Computed values

Q: What does GGA-PBE give for orthorhombic ZnCdHg₈S₁₀ (C222, No. 21)?
A: The volume per atom is 26 Å3/atom.

Q: What does LDA give for orthorhombic Ga₃P₂As (Imm2, No. 44)?
A: The volume per atom is 21 Å3/atom.

Q: What does PBE+D3(BJ) give for a sheet of HfVSe4 (P2/m) (1 layer)?
A: The vacuum work function is 5.3 eV.

Q: What does PET-OMat-S (machine-learned potential) give for tetragonal SrEuSi₄ (I4̄m2, No. 119)?
A: The formation enthalpy is -0.4 eV per atom.